DFT (PBEsol) run on Mn2FeMoO6 (space group R3) (remark: doubtful) finished: transverse acoustic velocity vT in polycrystalline form = 2.397 km s⁻¹, θD from the mean sound velocity = 375.1 K
MACE-MPA-0 (machine-learned potential) run on Gd4O4SeS (space group C2/m) finished: transverse acoustic velocity vT in polycrystalline form = 2.797 km s⁻¹, θD from the mean sound velocity = 355.2 K
DFT (PBEsol) run on Fe3RuGa12 (space group Amm2) finished: transverse acoustic velocity vT in polycrystalline form = 3.151 km s⁻¹, θD from the mean sound velocity = 414.3 K
PET-OMat-S (machine-learned potential) run on Y6Zn2Al3In (space group I4mm) finished: transverse acoustic velocity vT in polycrystalline form = 2.538 km s⁻¹, θD from the mean sound velocity = 292.6 K
DFT (PBEsol) run on Ag2AlBTeSe3 (space group P1) finished: transverse acoustic velocity vT in polycrystalline form = 1.898 km s⁻¹, θD from the mean sound velocity = 225.0 K
PET-OMat-S (machine-learned potential) run on Ga4SiGeTe2 (space group I-4) finished: transverse acoustic velocity vT in polycrystalline form = 2.383 km s⁻¹, θD from the mean sound velocity = 261.6 K
PET-MAD-S 1.6 (machine-learned potential) run on Sr3Ca3Ga4As8 (space group C2) finished: transverse acoustic velocity vT in polycrystalline form = 2.445 km s⁻¹, θD from the mean sound velocity = 274.2 K
DFT (PBEsol) run on InCuSnS3 (space group P21/m) finished: transverse acoustic velocity vT in polycrystalline form = 1.480 km s⁻¹, θD from the mean sound velocity = 183.7 K
MACE-MPA-0 (machine-learned potential) run on Al3GaPSb3 (space group Amm2) finished: transverse acoustic velocity vT in polycrystalline form = 2.566 km s⁻¹, θD from the mean sound velocity = 282.6 K
DFT (r2SCAN) run on Mg2Cd2SSe2Te (space group Amm2) finished: transverse acoustic velocity vT in polycrystalline form = 1.925 km s⁻¹, θD from the mean sound velocity = 211.6 K
DFT (PBEsol) run on Ta2AgPd3 (space group Pm) finished: transverse acoustic velocity vT in polycrystalline form = 2.335 km s⁻¹, θD from the mean sound velocity = 312.1 K
PET-OMat-S (machine-learned potential) run on Co3NiAl8 (space group Pm-3m) finished: transverse acoustic velocity vT in polycrystalline form = 3.307 km s⁻¹, θD from the mean sound velocity = 445.9 K
hybrid DFT (HSE06) run on CoRuAu2 (space group I-4m2) finished: transverse acoustic velocity vT in polycrystalline form = 1.859 km s⁻¹, θD from the mean sound velocity = 249.5 K
DFT (PBEsol) run on Sc2ZrTiAu8 (space group I4/mmm) finished: transverse acoustic velocity vT in polycrystalline form = 1.887 km s⁻¹, θD from the mean sound velocity = 243.1 K
MACE-MPA-0 (machine-learned potential) run on La2NiPtSi2 (space group Pc) finished: transverse acoustic velocity vT in polycrystalline form = 1.983 km s⁻¹, θD from the mean sound velocity = 238.0 K
DFT (PBEsol) run on SrScAgSe3 (space group Cmcm) finished: transverse acoustic velocity vT in polycrystalline form = 2.099 km s⁻¹, θD from the mean sound velocity = 245.0 K
MACE-MPA-0 (machine-learned potential) run on Y2ScIn3Se6 (space group C2/m) finished: transverse acoustic velocity vT in polycrystalline form = 2.076 km s⁻¹, θD from the mean sound velocity = 224.9 K
DFT (PBEsol) run on Ga4AlBP6 (space group P3m1) finished: transverse acoustic velocity vT in polycrystalline form = 3.834 km s⁻¹, θD from the mean sound velocity = 477.3 K
SevenNet-l3i5 (machine-learned potential) run on Ca2In2I3Cl3 (space group Cm) finished: transverse acoustic velocity vT in polycrystalline form = 1.364 km s⁻¹, θD from the mean sound velocity = 136.2 K
DFT (r2SCAN) run on LiMnBr4 (space group I-4) finished: transverse acoustic velocity vT in polycrystalline form = 1.001 km s⁻¹, θD from the mean sound velocity = 105.2 K
DFT (PBEsol) run on Ba3CoN2O (space group P4/mmm) finished: transverse acoustic velocity vT in polycrystalline form = 2.222 km s⁻¹, θD from the mean sound velocity = 270.4 K
DFT (PBEsol) run on Ag2MnPbTe4 (space group I-42m) finished: transverse acoustic velocity vT in polycrystalline form = 0.992 km s⁻¹, θD from the mean sound velocity = 105.8 K
PET-OMAD-S (machine-learned potential) run on Be2Si2BiSb3 (space group C2) finished: transverse acoustic velocity vT in polycrystalline form = 2.479 km s⁻¹, θD from the mean sound velocity = 281.1 K
HISS run on Cs4K2Rb2SeS3 (space group Fmm2) finished: transverse acoustic velocity vT in polycrystalline form = 1.359 km s⁻¹, θD from the mean sound velocity = 130.8 K
DFT (r2SCAN) run on Fe3RuAl8 (space group Immm) finished: transverse acoustic velocity vT in polycrystalline form = 4.989 km s⁻¹, θD from the mean sound velocity = 700.6 K
PET-OMat-S (machine-learned potential) run on PdPt5Cu2 (space group I4/mmm) finished: transverse acoustic velocity vT in polycrystalline form = 1.923 km s⁻¹, θD from the mean sound velocity = 263.3 K
DFT (PBEsol) run on NaH2SI (space group Pmma) finished: transverse acoustic velocity vT in polycrystalline form = 1.364 km s⁻¹, θD from the mean sound velocity = 159.1 K
DFT (PBEsol) run on Nb3Co2Ga3 (space group P-62m) finished: transverse acoustic velocity vT in polycrystalline form = 2.976 km s⁻¹, θD from the mean sound velocity = 404.0 K
DFT (PBEsol) run on Rb2Ag2ThO4 (space group C2/m) finished: transverse acoustic velocity vT in polycrystalline form = 1.703 km s⁻¹, θD from the mean sound velocity = 213.0 K
hybrid DFT (HSE06) run on Ir3Zn (space group Cmmm) finished: transverse acoustic velocity vT in polycrystalline form = 2.691 km s⁻¹, θD from the mean sound velocity = 372.1 K
DFT (PBEsol) run on MgCd3SeS3 (space group Amm2) finished: transverse acoustic velocity vT in polycrystalline form = 1.946 km s⁻¹, θD from the mean sound velocity = 223.2 K
CHGNet 0.3.0 (machine-learned potential) run on Ba4FeCoO6 (space group C2/m) finished: transverse acoustic velocity vT in polycrystalline form = 2.084 km s⁻¹, θD from the mean sound velocity = 263.9 K